Calculated properties

Formula  Symmetry  Functional  Result  expt.
AgPbSBr  No. 129  r2SCAN+rVV10  D<sub>calc</sub> 5.100 g/cm^3; average nearest-neighbor distance 2.677 angstrom; lattice parameter a 4.559 angstrom; cell length c 13.38 angstrom; average of the 4 shortest interatomic distances from the S site 2.724 angstrom  -
zirconium palladium platinum silicide (ZrPd<sub>2</sub>PtSi<sub>4</sub>)  No. 6  r²SCAN  D<sub>calc</sub> 8.056 g/cm^3; average nearest-neighbor distance 2.467 angstrom; lattice parameter a 5.731 angstrom; unit-cell edge length b 3.745 angstrom; cell length c 5.976 angstrom; cell angle beta (conventional cell) 100.7 °  -
Co<sub>3</sub>Sn<sub>2</sub> intermetallic  No. 123  r²SCAN  D<sub>calc</sub> 9.421 g/cm^3; average nearest-neighbor distance 2.646 angstrom; lattice parameter a 3.100 angstrom; cell length c 15.19 angstrom; average of the 8 shortest interatomic distances from the Sn site 2.702 angstrom  -
palladium germanide (Pd<sub>3</sub>Ge)  No. 194  r²SCAN  D<sub>calc</sub> 11.01 g/cm^3; average nearest-neighbor distance 2.707 angstrom; lattice parameter a 5.571 angstrom; cell length c 4.397 angstrom; average of the 12 shortest interatomic distances from the Pd site 2.757 angstrom  -
Rh<sub>3</sub>Co<sub>2</sub> intermetallic  No. 166  r²SCAN  D<sub>calc</sub> 11.03 g/cm^3; average nearest-neighbor distance 2.552 angstrom; lattice parameter a 2.644 angstrom; cell length c 31.82 angstrom; average of the 12 shortest interatomic distances from the Co site 2.586 angstrom  -
potassium indium iodide (KInI<sub>3</sub>)  No. 146  HSE06  D<sub>calc</sub> 3.877 g/cm^3; average nearest-neighbor distance 3.109 angstrom; lattice parameter a 8.538 angstrom; cell length c 21.77 angstrom; avg. 1NN shell distance (I site) 2.947 angstrom  -
V4Co4Zn3Cu  I4mm  r²SCAN  D<sub>calc</sub> 8.081 g/cm^3; average nearest-neighbor distance 2.437 angstrom; lattice parameter a 4.028 angstrom; cell length c 17.71 angstrom; average of the 14 shortest interatomic distances from the Co site 2.652 angstrom  -
Na5CuAs2  R-3m  HSE06  D<sub>calc</sub> 2.990 g/cm^3; average nearest-neighbor distance 2.766 angstrom; lattice parameter a 5.037 angstrom; cell length c 24.90 angstrom; avg. 1NN shell distance (Na site) 3.378 angstrom  -
PtNbMoS6  P3m1  r2SCAN+rVV10  D<sub>calc</sub> 5.611 g/cm^3; average nearest-neighbor distance 2.428 angstrom; lattice parameter a 3.397 angstrom; cell length c 17.07 angstrom; average of the 6 shortest interatomic distances from the Nb site 2.479 angstrom  -
W5CoRu5Pt  Imm2  r²SCAN  D<sub>calc</sub> 16.19 g/cm^3; average nearest-neighbor distance 2.670 angstrom; lattice parameter a 3.890 angstrom; unit-cell edge length b 11.73 angstrom; cell length c 7.542 angstrom; avg. 1NN shell distance (W site) 2.730 angstrom  -
cubic perovskite potassium magnesium trichloride  -  r²SCAN  D<sub>calc</sub> 2.300 g/cm^3; average nearest-neighbor distance 2.689 angstrom; lattice parameter a 4.967 angstrom; average of the 6 shortest interatomic distances from the Mg site 2.484 angstrom  KMgCl3 (phase not stated): density = 2.2 g/cm³
Hf<sub>3</sub>WSi<sub>2</sub>C<sub>6</sub>  No. 156  r²SCAN  D<sub>calc</sub> 8.692 g/cm^3; average nearest-neighbor distance 2.013 angstrom; lattice parameter a 3.327 angstrom; cell length c 16.89 angstrom; average of the 4 shortest interatomic distances from the Hf site 2.125 angstrom  -
TiPt<sub>2</sub>Al<sub>5</sub> intermetallic  No. 139  r²SCAN  D<sub>calc</sub> 7.862 g/cm^3; average nearest-neighbor distance 2.599 angstrom; lattice parameter a 4.035 angstrom; cell length c 14.87 angstrom; average of the 12 shortest interatomic distances from the Pt site 2.740 angstrom  -
RuPt<sub>2</sub>Ni<sub>2</sub>Ga<sub>5</sub> intermetallic  No. 99  PBEsol  D<sub>calc</sub> 11.95 g/cm^3; average nearest-neighbor distance 2.554 angstrom; lattice parameter a 3.035 angstrom; cell length c 14.45 angstrom; average of the 14 shortest interatomic distances from the Ga site 2.759 angstrom  -
titanium tin sulfide (Ti<sub>2</sub>SnS<sub>6</sub>)  No. 164  r2SCAN+rVV10  D<sub>calc</sub> 3.643 g/cm^3; average nearest-neighbor distance 2.472 angstrom; lattice parameter a 3.506 angstrom; cell length c 17.42 angstrom; average of the 6 shortest interatomic distances from the Ti site 2.443 angstrom  -
alpha-CW2  P-3m1  r²SCAN  D<sub>calc</sub> 16.82 g/cm^3; average nearest-neighbor distance 2.120 angstrom; lattice parameter a 3.050 angstrom; cell length c 4.652 angstrom; average of the 3 shortest interatomic distances from the W site 2.120 angstrom  density = 17.34 g/cm³ (Mo2C type, x-ray), a = 3.001, c = 4.736 Å (Mo2C type)